Calculated properties

TiIrRhPt in Pmmm, -3% uniaxial strain along [100] by r²SCAN (remark: without LO-TO splitting) -> ω_max(Γ) 228 cm^-1
Hf1 Nb2 in Cmmm, on the lattice of TaNb2 by r²SCAN (remark: without LO-TO splitting) -> ω_max(Γ) 220 cm^-1